DFT results

crystal, space group, case, functional, change of the cell's net moment with one Br atom added [μB]
Sc3ZrN3, I-43m, interstitial Br, r²SCAN, 0.00